Computed values

Task: estimate the r2SCAN result for Mg5OSe4 (space group #71).
Answer: average volume per atom 18.2 A^3/atom

Task: estimate the PBEsol result for YAuZnAl2 intermetallic (space group #107).
Answer: frequency of the lowest Γ-point optical mode (negative values denote imaginary frequencies) 87.17 cm⁻¹